First-principles data

| crystal | symmetry | functional | enthalpy of formation [eV atom⁻¹] |
|---|---|---|---|
| TaHfC2 | P4/mmm | DFT-r2SCAN | -0.97 |